TiN(001)/Si-terminated La$_2$SiO$_5$(010) stack by r2SCAN+rVV10 with HSE06 band edges → electron barrier 1.20 eV
film of PtSi on GaP(100) by r2SCAN with HSE06 band edges (remark: this method failed a lab check: a barrier's change between two contacts on one III–V crystal; this method failed a lab check: a barrier's change between two nitrides or other such compounds on Si or Ge) → electron barrier 1.44 eV, hole barrier 0.80 eV